First-principles data

According to rev-vdW-DF2, an ordered monolayer of the carboxylic acid C5H10O2 (R-COOH → RCOO* + ½ H2, R = butyl) on bare Ru(0001) substrate (molecules packed at 3.97 per nm², 1 to a cell) (remark: this kind of calculation missed its lab check; such changes were mostly too negative) has a coating-induced work function change of -1.64 eV.

At the r²SCAN+rVV10 on rev-vdW-DF2 geometries level, an ordered monolayer of the sulfonic acid C10H5F17O3S (R-SO3H → RSO3* + ½ H2, R = 1H,1H,2H,2H-perfluorodecyl) on bare W(110) substrate (molecules packed at 2.36 per nm², 1 to a cell) (remark: this kind of calculation missed its lab check; such changes were mostly too negative) shows a coating-induced work function change of -1.87 eV.

At the optB88-vdW on rev-vdW-DF2 geometries level, an ordered monolayer of the thiol C8H18S (R-SH → RS* + H*, R = octyl, H* on a surface anion) on bare rutile TiO2(110) (3.49 molecules per nm², 2 per cell) (remark: this kind of calculation missed its lab check; sensitive to the slab's thickness; such changes were mostly too negative; protons moved, so the layer isn't quite the equation's product) shows a WF shift vs. uncoated substrate (flat-band vacuum-level step) of -1.18 eV.

According to BEEF-vdW on rev-vdW-DF2 geometries, an ordered monolayer of the phosphonic acid C12H27O3P (R-PO(OH)2 → RPO3H* + ½ H2, R = dodecyl) on bare Cu(100) substrate (molecules packed at 5.26 per nm², 2 to a cell) (remark: this kind of calculation missed its lab check; such changes were mostly too negative; a proton has passed between the heads, so the equation gives their average form) has a coating-induced work function change of -0.68 eV.

According to BEEF-vdW on rev-vdW-DF2 geometries, an ordered monolayer of the carboxylic acid C11H5F17O2 (R-COOH → RCOO* + ½ H2, R = 1H,1H,2H,2H-perfluorodecyl) on clean TiN(100) surface (molecules packed at 3.74 per nm², 2 to a cell) (remark: this kind of calculation missed its lab check; such changes were mostly too negative) has a coating-induced work function change of 2.41 eV.

At the optB88-vdW on rev-vdW-DF2 geometries level, an ordered monolayer of the phosphonic acid C12H27O3P (R-PO(OH)2 → RPO3H* + H*, R = dodecyl, H* on a surface anion) on bare m-HfO₂(001) surface (molecules packed at 3.79 per nm², 1 to a cell) (remark: this kind of calculation missed its lab check; such changes were mostly too negative; includes a rearrangement of the surface) shows a WF shift vs. uncoated substrate (flat-band vacuum-level step) of -1.56 eV.

At the BEEF-vdW on rev-vdW-DF2 geometries level, an ordered monolayer of the phosphonic acid C4H11O3P (R-PO(OH)2 → RPO3H* + ½ H2, R = butyl) on bare Co(0001) (3.17 molecules per nm², 1 per cell) (remark: this kind of calculation missed its lab check; such changes were mostly too negative) shows a coating-induced work function change of -1.80 eV.

According to BEEF-vdW on rev-vdW-DF2 geometries, an ordered monolayer of the phosphonic acid C7H9O3P (R-PO(OH)2 → RPO3H* + H*, R = benzyl, H* on a surface anion) on clean Cu₂O(111) surface (molecules packed at 4.84 per nm², 3 to a cell) (remark: this kind of calculation missed its lab check; such changes were mostly too negative; a non-stoichiometric surface may be more stable; not every molecule is bonded to the surface; protons moved, so the layer isn't quite the equation's product; includes a rearrangement of the surface) has a WF shift vs. uncoated substrate (flat-band vacuum-level step) of -0.83 eV.